Formula & Space group & Method & Remark & Enthalpy of mixing ΔH$_{mix}$ with respect to pure Fd$\bar{3}$m germanium and Fd$\bar{3}$m tin [meV per atom] \\
\hline
zinc-blende SnGe & - & SCAN & doubtful: it includes the strain energy of another functional's geometry & 46.68 \\
Sn$_3$Ge$_5$ & No. 215 & PET-MAD-S 1.6 (machine-learned potential) & - & 36.26 \\